Calculated properties

Calculations on the calcium titanium nitride Ca7TiN6 (Ibam, #72) with r²SCAN yield a max. phonon frequency of 751 1/cm.